Calculations on Re migration by the vacancy mechanism in ScAl [Pm-3m] (on Al's site, paired with a vacancy of Al) with optB86b-vdW on r2SCAN geometries (remark: the same calculation in r2SCAN missed its lab check) yield an activation energy of diffusion at a fixed vacancy concentration of 2.93 eV.
With r²SCAN, we obtain for Pt migration by the vacancy mechanism in Mo2C [Pbcn] (on Mo's site, paired with a vacancy of Mo, axes a < c < b) (remark: this method missed its lab check) an activation energy of diffusion at a fixed vacancy concentration of 2.27 eV.